CuLi2PSe4 in I-4, tetragonal
functional: r²SCAN
G: 17 GPa
tensile modulus: 43 GPa